{"compound": "Ba3Pt2Au", "space_group": "Cmmm", "method": "r2SCAN", "average Bader volume of Ba [Å3]": 25.2, "average Bader volume of Pt [Å3]": 32.9, "average Bader volume of Au [Å3]": 32.5}
{"compound": "NpNi", "space_group": "Fd-3m", "method": "r2SCAN", "cell volume per atom [Å^3/atom]": 15}
{"compound": "LaNiB4", "space_group": "I4/mmm", "method": "r2SCAN", "ΔEf [eV per atom]": -0.6}
{"compound": "Bi7IrBr12", "space_group": "R-3m", "method": "r2SCAN+rVV10", "E_above_hull [meV/atom]": 7, "cohesive energy (E_coh) [eV per atom]": 2.82, "mass per unit volume [g/cc]": 6.50, "heat of formation with spin-orbit effects included [eV per atom]": -0.607}